Computed values

Within DFT (r2SCAN), antifluorite Li2Se [Fm-3m] (-1.6% uniaxial strain along [001]) is found to have a theoretical energy band gap of 3.38 eV.